## Cs2AgSnBr5Cl (space group I4mm, tetragonal)
HSE06 results
C33: 36.17 GPa
C44: 9.09 GPa
Poisson's ratio (Voigt–Reuss–Hill average): 0.320
polycrystalline P-wave velocity: 2.844 km s⁻¹
transverse sound velocity v_t of the polycrystalline aggregate: 1.463 km s⁻¹
Debye characteristic temperature from elastic data: 150.0 K

## PbSrPBr (space group R3m, rhombohedral), using the BaSrPBr cell parameters
r2SCAN results
C33: 16.15 GPa
C44: 9.66 GPa
Poisson's ratio (Voigt–Reuss–Hill average): 0.202
polycrystalline P-wave velocity: 2.472 km s⁻¹
transverse sound velocity v_t of the polycrystalline aggregate: 1.511 km s⁻¹
Debye characteristic temperature from elastic data: 152.2 K

## CdSiCl6 (space group R-3, rhombohedral)
PBEsol results
C33: 74.04 GPa
C44: 19.78 GPa
Poisson's ratio (Voigt–Reuss–Hill average): 0.268
polycrystalline P-wave velocity: 4.064 km s⁻¹
transverse sound velocity v_t of the polycrystalline aggregate: 2.289 km s⁻¹
Debye characteristic temperature from elastic data: 271.8 K

## Ba2NiZn3Si2 (space group P3m1, trigonal)
r2SCAN results
C33: 72.75 GPa
C44: 17.61 GPa
Poisson's ratio (Voigt–Reuss–Hill average): 0.309
polycrystalline P-wave velocity: 4.027 km s⁻¹
transverse sound velocity v_t of the polycrystalline aggregate: 2.118 km s⁻¹
Debye characteristic temperature from elastic data: 249.1 K

## Ba2PdAu3Ga4 (space group P-4m2, tetragonal)
r2SCAN results
C33: 90.34 GPa
C44: 22.03 GPa
Poisson's ratio (Voigt–Reuss–Hill average): 0.359
polycrystalline P-wave velocity: 3.252 km s⁻¹
transverse sound velocity v_t of the polycrystalline aggregate: 1.525 km s⁻¹
Debye characteristic temperature from elastic data: 181.2 K

## Pt5Sn2 (space group P4/mmm)
r2SCAN results
C33: 246.4 GPa
C44: 78.80 GPa
Poisson's ratio (Voigt–Reuss–Hill average): 0.348
polycrystalline P-wave velocity: 4.136 km s⁻¹
transverse sound velocity v_t of the polycrystalline aggregate: 1.999 km s⁻¹
Debye characteristic temperature from elastic data: 257.3 K

## Hf2FeIn (space group P4/mmm)
SG4 results
C33: 167.8 GPa
C44: 13.67 GPa
Poisson's ratio (Voigt–Reuss–Hill average): 0.384
polycrystalline P-wave velocity: 3.753 km s⁻¹
transverse sound velocity v_t of the polycrystalline aggregate: 1.628 km s⁻¹
Debye characteristic temperature from elastic data: 208.7 K

## ScPt3Ge (space group P4mm, tetragonal)
r2SCAN results
C33: 224.6 GPa
C44: 25.66 GPa
Poisson's ratio (Voigt–Reuss–Hill average): 0.346
polycrystalline P-wave velocity: 3.958 km s⁻¹
transverse sound velocity v_t of the polycrystalline aggregate: 1.923 km s⁻¹
Debye characteristic temperature from elastic data: 244.8 K

## CoCu3 (space group I4/mmm, tetragonal)
PBEsol results
C33: 220.9 GPa
C44: 110.4 GPa
Poisson's ratio (Voigt–Reuss–Hill average): 0.327
polycrystalline P-wave velocity: 5.408 km s⁻¹
transverse sound velocity v_t of the polycrystalline aggregate: 2.740 km s⁻¹
Debye characteristic temperature from elastic data: 409.9 K

## TiB (space group I41/amd, tetragonal)
PBEsol results
C33: 453.5 GPa
C44: 194.8 GPa
Poisson's ratio (Voigt–Reuss–Hill average): 0.151
polycrystalline P-wave velocity: 10.17 km s⁻¹
transverse sound velocity v_t of the polycrystalline aggregate: 6.518 km s⁻¹
Debye characteristic temperature from elastic data: 977.7 K
experiment: TiB (Pnma): Debye temperature 662 K (calorimetric, traces of TiB2, low-temperature specific heat)

## YOBr (space group R-3m, rhombohedral), using the YOCl cell parameters
rev-vdW-DF2 results
C33: 115.7 GPa
C44: 30.28 GPa
Poisson's ratio (Voigt–Reuss–Hill average): 0.303

## Sc6Sn2As (space group P-62m)
PBEsol results
C33: 94.42 GPa
C44: 56.64 GPa
Poisson's ratio (Voigt–Reuss–Hill average): 0.275
polycrystalline P-wave velocity: 5.290 km s⁻¹
transverse sound velocity v_t of the polycrystalline aggregate: 2.945 km s⁻¹
Debye characteristic temperature from elastic data: 350.7 K

## In2CrO6 (space group I-42m, tetragonal), using the In2MoO6 cell parameters
PBEsol results
C33: 195.0 GPa
C44: 23.30 GPa
Poisson's ratio (Voigt–Reuss–Hill average): 0.346
polycrystalline P-wave velocity: 5.498 km s⁻¹
transverse sound velocity v_t of the polycrystalline aggregate: 2.670 km s⁻¹
Debye characteristic temperature from elastic data: 381.1 K

## Au2AlGaO4 (space group R-3m, rhombohedral), using the Ag2AlGaO4 cell parameters
PBEsol results
C33: 484.2 GPa
C44: 31.45 GPa
Poisson's ratio (Voigt–Reuss–Hill average): 0.340
polycrystalline P-wave velocity: 5.256 km s⁻¹
transverse sound velocity v_t of the polycrystalline aggregate: 2.586 km s⁻¹
Debye characteristic temperature from elastic data: 383.7 K

## MgTaPd6 (space group P4/mmm, tetragonal)
PBEsol results
C33: 240.6 GPa
C44: 110.9 GPa
Poisson's ratio (Voigt–Reuss–Hill average): 0.307
polycrystalline P-wave velocity: 4.983 km s⁻¹
transverse sound velocity v_t of the polycrystalline aggregate: 2.632 km s⁻¹
Debye characteristic temperature from elastic data: 355.9 K

## Zr4InGaC2 (space group R-3m)
PBEsol results
C33: 220.0 GPa
C44: 72.16 GPa
Poisson's ratio (Voigt–Reuss–Hill average): 0.243
polycrystalline P-wave velocity: 5.865 km s⁻¹
transverse sound velocity v_t of the polycrystalline aggregate: 3.416 km s⁻¹
Debye characteristic temperature from elastic data: 437.5 K

## KOsAlH6 (space group P312, trigonal)
PBEsol results
C33: 62.27 GPa
C44: 7.28 GPa
Poisson's ratio (Voigt–Reuss–Hill average): 0.317

## Sr2Ag2PtO2Se2 (space group I4/mmm)
r2SCAN results
C33: 89.81 GPa
C44: 23.55 GPa
Poisson's ratio (Voigt–Reuss–Hill average): 0.315
polycrystalline P-wave velocity: 4.070 km s⁻¹
transverse sound velocity v_t of the polycrystalline aggregate: 2.114 km s⁻¹
Debye characteristic temperature from elastic data: 263.0 K

## Ir2Ga2Sn (space group P-3m1, trigonal)
PBEsol results
C33: 284.0 GPa
C44: 29.76 GPa
Poisson's ratio (Voigt–Reuss–Hill average): 0.381
polycrystalline P-wave velocity: 4.189 km s⁻¹
transverse sound velocity v_t of the polycrystalline aggregate: 1.835 km s⁻¹
Debye characteristic temperature from elastic data: 239.2 K

## Cd2GeSe4 (space group I-42m, tetragonal)
PBEsol results
C33: 38.82 GPa
C44: 21.08 GPa
Poisson's ratio (Voigt–Reuss–Hill average): 0.301
polycrystalline P-wave velocity: 2.984 km s⁻¹
transverse sound velocity v_t of the polycrystalline aggregate: 1.592 km s⁻¹
Debye characteristic temperature from elastic data: 175.4 K

## Pd2B (space group I4/mcm), on the lattice of Co2B
HSE06 results
C33: 1092 GPa
C44: 99.72 GPa
Poisson's ratio (Voigt–Reuss–Hill average): 0.406
polycrystalline P-wave velocity: 8.557 km s⁻¹
transverse sound velocity v_t of the polycrystalline aggregate: 3.405 km s⁻¹
Debye characteristic temperature from elastic data: 559.1 K

## Mg2CuAlS4 (space group I-42m, tetragonal)
r2SCAN results
C33: 98.08 GPa
C44: 35.42 GPa
Poisson's ratio (Voigt–Reuss–Hill average): 0.334
polycrystalline P-wave velocity: 6.275 km s⁻¹
transverse sound velocity v_t of the polycrystalline aggregate: 3.136 km s⁻¹
Debye characteristic temperature from elastic data: 383.3 K

## Ga3Se2S (space group P3m1), at 3 GPa
rev-vdW-DF2 results
C33: 74.99 GPa
C44: 21.27 GPa
Poisson's ratio (Voigt–Reuss–Hill average): 0.267

## BeAg2PbS4 (space group I-42m)
r2SCAN results
C33: 89.18 GPa
C44: 24.71 GPa
Poisson's ratio (Voigt–Reuss–Hill average): 0.366
polycrystalline P-wave velocity: 4.056 km s⁻¹
transverse sound velocity v_t of the polycrystalline aggregate: 1.865 km s⁻¹
Debye characteristic temperature from elastic data: 223.8 K

## ScIrCoB2 (space group I-4m2, tetragonal)
r2SCAN results
C33: 302.5 GPa
C44: 125.5 GPa
Poisson's ratio (Voigt–Reuss–Hill average): 0.244
polycrystalline P-wave velocity: 6.324 km s⁻¹
transverse sound velocity v_t of the polycrystalline aggregate: 3.681 km s⁻¹
Debye characteristic temperature from elastic data: 542.6 K

## LaGaB2O6 (space group R-3, rhombohedral), using the YGaB2O6 cell parameters
r2SCAN results
C33: 209.5 GPa
C44: 57.67 GPa
Poisson's ratio (Voigt–Reuss–Hill average): 0.375
polycrystalline P-wave velocity: 7.447 km s⁻¹
transverse sound velocity v_t of the polycrystalline aggregate: 3.329 km s⁻¹
Debye characteristic temperature from elastic data: 516.5 K

## Zr5Se4 (space group I4/m, tetragonal)
r2SCAN results
C33: 149.9 GPa
C44: 53.26 GPa
Poisson's ratio (Voigt–Reuss–Hill average): 0.319
polycrystalline P-wave velocity: 4.500 km s⁻¹
transverse sound velocity v_t of the polycrystalline aggregate: 2.321 km s⁻¹
Debye characteristic temperature from elastic data: 275.1 K

## LiBa2CuAs2 (space group P-6m2, hexagonal)
PBEsol results
C33: 75.53 GPa
C44: 33.05 GPa
Poisson's ratio (Voigt–Reuss–Hill average): 0.222
polycrystalline P-wave velocity: 4.112 km s⁻¹
transverse sound velocity v_t of the polycrystalline aggregate: 2.459 km s⁻¹
Debye characteristic temperature from elastic data: 276.6 K

## B2PSb (space group I-42d, tetragonal)
HSE06 results
C33: 268.9 GPa
C44: 152.9 GPa
Poisson's ratio (Voigt–Reuss–Hill average): 0.148
empirical-model Hv: 19.50 GPa
polycrystalline P-wave velocity: 7.862 km s⁻¹
transverse sound velocity v_t of the polycrystalline aggregate: 5.054 km s⁻¹

## CdGa2O4 (space group P-42m, tetragonal)
HSE06 results
C33: 163.5 GPa
C44: 35.81 GPa
Poisson's ratio (Voigt–Reuss–Hill average): 0.346

## Ba2SnBi5 (space group I4mm, tetragonal)
r2SCAN results
C33: 41.27 GPa
C44: 17.91 GPa
Poisson's ratio (Voigt–Reuss–Hill average): 0.320
polycrystalline P-wave velocity: 2.508 km s⁻¹
transverse sound velocity v_t of the polycrystalline aggregate: 1.291 km s⁻¹
Debye characteristic temperature from elastic data: 131.8 K

## BaAuZn2Pb (space group I4mm, tetragonal)
HSE06 results
C33: 70.09 GPa
C44: 23.22 GPa
Poisson's ratio (Voigt–Reuss–Hill average): 0.309
polycrystalline P-wave velocity: 3.001 km s⁻¹
transverse sound velocity v_t of the polycrystalline aggregate: 1.577 km s⁻¹
Debye characteristic temperature from elastic data: 178.6 K